formula	system	theory	remark	work function of the uncoated surface [eV]
bare Cu(111)	ordered monolayer of the thiol C12H23F3S (R-SH → RS* + ½ H2, R = 12,12,12-trifluorododecyl), 4.55 molecules per nm², 1 per cell	BEEF-vdW on rev-vdW-DF2 geometries	not checked against measurements	4.98